[binary-encounter-Bethe (BEB) theory on Hartree-Fock orbitals with an ωB97M-V threshold] gaseous Mn(EtCp)(OH), name: (ethylcyclopentadienyl)(hydroxo)manganese (remark: not checked against measurements; its ionization threshold is unsure): total EI cross section (50 eV) = 18.8 Å², total EI cross section (70 eV) = 20.3 Å², total EI cross section (100 eV) = 20.1 Å², total EI cross section (200 eV) = 16.4 Å², total EI cross section (500 eV) = 9.93 Å², total EI cross section (1000 eV) = 6.10 Å²